Calculated properties

non-crystalline InGaZnO$_4$ formed by cooling at 3 kelvin per picosecond, O atom (of a hydroxyl; neighbours Ga at 2.04 Å (which has 5 O), Zn at 2.16 Å (5 O), In at 2.18 Å (6 O); H at 1.001 Å; 1.0 Å from the defect) at interstitial H (charge +1; as a hydroxyl; nearest metals Zn at 2.3 Å, Ga at 2.4 Å, Zn at 2.4 Å, In at 2.6 Å and Zn at 2.7 Å) | LAK ΔSCF on r²SCAN geometries (remark: a learned potential made the glass; without the cell's charged background, about 0.2 eV higher per unit of positive charge) | E$_B$(O 1s) − ⟨E$_B$(O 1s, defect-free film)⟩: 0.96 eV
alpha-quartz SiO$_2$, defect pair of an O vacancy and a H interstitial, charge -1, atom: O with 2 Si at 1.59 to 1.77 Å, 2.4 Å from the defect | r²SCAN ΔSCF (remark: such values missed their lab check) | O 1s core-level shift relative to the perfect crystal: -2.48 eV | initial-state O 1s binding-energy shift with respect to the pristine crystal: -2.06 eV | screening contribution to the O 1s binding-energy shift with respect to the pristine crystal: -0.42 eV